[DFT-HSE06] C₈H₁₂NO₅PS₂ [P2₁/m]: computed band gap = 5.3 eV
[GW (G₀W₀@r2SCAN)] CaTe₃O₈ [C2/c]: computed band gap = 4.3 eV
[DFT-HSE06] ordered EuGe₀.₇₅Si₀.₂₅ [Pmm2]: computed band gap = 0.0 eV
[r2SCAN+rVV10] K₂PaNp₂Se₆ [C2/m]: computed band gap = 0.8 eV
[DFT-r2SCAN] Ba₁₂SrAu₅ [Immm]: computed band gap = 0.0 eV
[DFT-HSE06] KCoB₄O₆F₃ [P2₁/c]: computed band gap = 5.1 eV
[GW (G₀W₀@r2SCAN)] Rb2SiF6 [Fm-3m]: computed band gap = 12.5 eV
[DFT-HSE06] CoRhNbO₆ [P4₂nm]: computed band gap = 1.0 eV
[DFT-r2SCAN] LiCu₃S₂ [Ibam]: computed band gap = 1.2 eV
[DFT-HSE06] Rb2KCoH6 [Fm-3m]: computed band gap = 4.4 eV
[DFT-r2SCAN] Ti₃FeC [Cmcm]: computed band gap = 0.0 eV
[DFT-HSE06] DyY₂In₃Te₆ [C2/m] (remark: 4f levels left out): computed band gap = 0.2 eV
[DFT-HSE06] RbAg₂VCl₈ [P1̄]: computed band gap = 0.7 eV
[DFT-HSE06] AgAsO₃ [C2/m]: computed band gap = 2.0 eV
[DFT-HSE06] KIrCl₂F₄ [P4₂/mcm]: computed band gap = 1.5 eV
[DFT-HSE06] InIBr [C2]: computed band gap = 2.7 eV
[DFT-r2SCAN] KRhHfS₃ [P2₁/m]: computed band gap = 0.0 eV
[r2SCAN+rVV10] La3YSe6 [Pnnm]: computed band gap = 0.8 eV
[DFT-r2SCAN] Sc₂TiInN [P4/mmm]: computed band gap = 0.0 eV
[DFT-r2SCAN] V₄Mo₃ [R3̄m]: computed band gap = 0.0 eV
[DFT-HSE06] SnNbF₇ [P2₁/m]: computed band gap = 4.4 eV
[DFT-HSE06] Tl₃Mn₂PaSe₆ [C2/m]: computed band gap = 1.7 eV
[DFT-HSE06] Cu₅Co₁₉O₃₂ [Cm]: computed band gap = 2.3 eV
[DFT-r2SCAN] SrIrAs₂ [Cmcm]: computed band gap = 0.0 eV